Computed values

Crystal; System; Theory; Remark; Shortest Si-O bond distance [Å]; Longest Si–O bond length [Å]; Si–C bond length to the adsorbate [Å]
amorphous SiO2 with 4.1 OH per nm²; "surface Si atom (bonded to 3 O, and to C of the adsorbate; 1.2 Å below the adsorbate-free surface's top heavy atom) beside reacted C2H4 (inserted into a surface Si-O bond), coverage 0.69 per nm²"; r²SCAN+rVV10; "one small patch, and a learned potential made the glass; the surface is metastable, as it has a lower form; other products may be lower"; 1.61; 1.66; 1.86